Calculations on GdRhIn [P-62m] with r²SCAN yield a nearest neighbours (Rh–In) of 2.75 Å and a nearest neighbours (Gd–Rh) of 3.01 Å.
With r²SCAN, we obtain for SrOs2F11 [I4/mcm] an electron density of states mass of 30 m_e, an effective density of conduction states at 300 K of 4.1e+21 per cm³, a distance to the next conduction band of its spin of 0.00 eV, a distance to the conduction bottom of the other spin of 1.79 eV, a hole mass of 9.5 m_e and a hole density of states mass of 5.3 m_e.
With r²SCAN, we obtain for Ag2In5 [I4/mmm] a nearest neighbours (Ag–Ag) of 2.85 Å, a nearest neighbours (Ag–In) of 2.97 Å and a nearest neighbours (In–In) of 3.29 Å.
With HSE, we obtain for BiPtF7 [P21/c] a computed least direct gap of 4.22 eV, a computed band gap with spin-orbit coupling of 3.72 eV and a computed least direct gap with spin-orbit coupling of 3.81 eV.
Calculations on Ca2C2I [P-1] with r²SCAN yield a volume of 22.6 Å³/atom.
With r2SCAN+rVV10, we obtain for Gd2O2BrCl [P4mm] a field gradient Vzz (O) of 0.49 ×10²¹ V/m², a field gradient's asymmetry (O) of 0.98, a quadrupole coupling size (O) of 0.303 MHz, a highest NQR line (O) of 0.080 MHz, a field gradient Vzz (Br) of -1.31 ×10²¹ V/m² and a field gradient's asymmetry (Br) of 0.00.
With r²SCAN, we obtain for Hf4TaIn3 [I4/mmm] a bulk modulus of 115 GPa.
Calculations on Nd2Re3Si5 [P4/mnc] with r²SCAN yield a permittivity at 633 nm (ε1) of 8.2 and a permittivity at 633 nm (ε2) of 16.
With r²SCAN, we obtain for LaCoRuGa2 [I-4m2] a formation energy of -0.40 eV/atom.
Calculations on La2Cu2Si [Cmmm] with r²SCAN yield a quadrupole coupling size (Cu) of 34.9 MHz, a highest NQR line (Cu) of 18.0 MHz, a field gradient Vzz (Si) of 1.07 ×10²¹ V/m² and a field gradient's asymmetry (Si) of 0.45.
Calculations on BaRh2Sn [P63/mmc] with r²SCAN yield a unscreened plasma energy of free electrons of 4.11 eV, a least unscreened plasma energy over polarisations of 1.43 eV, a lowest plasmon of 10.46 eV, a sunlight absorbed by an opaque piece of 45 %, a daylight through a 10 nm film of 36 % and a width of hyperbolic range of 0.07 eV.
With r²SCAN, we obtain for Ti6FeP2 [P-62m] a largest spin moment within a sphere of 0.58 μB.
Calculations on AgSnSbTe3 [P21/m] with HSE yield a computed band gap of 0.59 eV.
Calculations on Sc10In3Bi3 [P-62m] with r²SCAN yield a net spin moment (with spin-orbit coupling) of 1.38 μB per formula unit.
Calculations on ScZrGa3 [Cmcm] with r²SCAN yield a reflectance (450 nm) of 49 %, a reflectance (550 nm) of 49 %, a reflectance (633 nm) of 49 % and a reflectance (650 nm) of 50 %.
With r²SCAN, we obtain for PuHO [P4/nmm] a mean electron effective mass of 2.50 m_e.
With r²SCAN, we obtain for Sr2BiAlO6 [Fm-3m] a mean Bader charge (Sr) of 1.63 e, a mean Bader charge (Bi) of 2.68 e, a mean Bader charge (Al) of 2.60 e and a mean Bader charge (O) of -1.43 e.
Calculations on CsPuTe2 [R-3m] with r2SCAN+rVV10 shifted to the HSE06 gap yield a refractive index at 589 nm (across c) of 2.96 and a refractive index at 589 nm (along c) of 2.40.
Calculations on ZnTiW(PO4)3 [R3c] with r2SCAN+U yield a shear modulus of 37.4 GPa, a Young's modulus of 103 GPa, a Poisson ratio of 0.37, a density of 4.28 g/cm³, a hydrostatic bulk modulus of 135 GPa and a universal anisotropy index of 0.08.
With r2SCAN+U, we obtain for Ca2MnRuO6 [P21/c] a net magnetic moment of 0.10 μB/atom.
Calculations on La3NiAl [P42/mnm] with r²SCAN yield a resistivity times mean free path along worst axis of 30.7 ×10⁻¹⁶ Ω m² and a spin polarisation of current of 5 %.
Calculations on Ba2CeSnO6 [Fm-3m] with r²SCAN yield an electrons per atom (filled shells, Ba 5p) of 5.9, a band centre from the valence band top (filled shells, Ba 5p) of -10.83 eV, an electrons per atom (filled shells, Ce 5d) of 1.6, a band centre from the valence band top (filled shells, Ce 5d) of -2.34 eV, an electrons per atom (filled shells, Ce 4f) of 0.9 and a band centre from the valence band top (filled shells, Ce 4f) of -1.06 eV.
Calculations on SrLaIn2 [P21/m] with r²SCAN yield a field gradient Vzz (Sr) of 0.97 ×10²¹ V/m², a field gradient's asymmetry (Sr) of 0.75, a quadrupole coupling size (Sr) of 7.15 MHz, a highest NQR line (Sr) of 1.13 MHz, a field gradient Vzz (La) of 6.92 ×10²¹ V/m² and a field gradient's asymmetry (La) of 0.30.
With r²SCAN, we obtain for AuIn [Pnma] a nearest neighbours (Au–In) of 2.81 Å.
With r²SCAN, we obtain for Nb3Ru [P4/mmm] a mean Bader charge (Nb) of 0.47 e and a mean Bader charge (Ru) of -1.41 e.
Calculations on SrPdIn [Pbcm] with r²SCAN yield an interband ε2 (0.5 eV) of 68, an interband ε2 (0.75 eV) of 49, an interband ε2 (1 eV) of 35, an interband ε2 (1.25 eV) of 25, an interband ε2 (1.5 eV) of 20 and an interband ε2 (2 eV) of 15.
Calculations on Nb14MoRu [Cmmm] with r²SCAN yield a mean Bader basin volume (Nb) of 17.2 Å³, a mean Bader basin volume (Mo) of 18.8 Å³ and a mean Bader basin volume (Ru) of 20.6 Å³.
With r²SCAN, we obtain for K4SnO3 [Pbca] a volume of 21.4 Å³/atom.
With r²SCAN, we obtain for Hf2Al [I4/mcm] (remark: metallic, and in good metals electrons carry most of the heat) an electronic thermal conductivity by Wiedemann Franz at 300 K of 16 W/(m K), a bulk over shear modulus of 1.91, a longitudinal sound speed of 4.34 km/s, a transverse sound speed of 2.41 km/s, a mean sound speed of 2.68 km/s, a Debye temperature of 293 K and a minimum lattice thermal conductivity of 0.69 W/(m K).
Calculations on SnGeMoO6 [P42nm] with r²SCAN yield a mean Bader basin volume (Sn) of 9.8 Å³, a mean Bader basin volume (Ge) of 6.3 Å³, a mean Bader basin volume (Mo) of 10.5 Å³ and a mean Bader basin volume (O) of 12.0 Å³.
Calculations on La3P [Pnma] with r2SCAN+rVV10 yield a volume of 29.3 Å³/atom.
Calculations on Ba6Bi2AsS [P21/c] with r2SCAN+rVV10 yield a magnetisation of 0.027 T and a spin polarisation at Fermi level of 93 %.